Simulation summary

hybrid DFT (HSE06) gives MgCdTaPd9 (No. 139) (remark: doubtful: it includes the strain energy of another functional's geometry) a ΔE_mix vs. P4/mmm Mg2TaPd9 and P4/mmm Cd2TaPd9 of 1.401 meV atom⁻¹.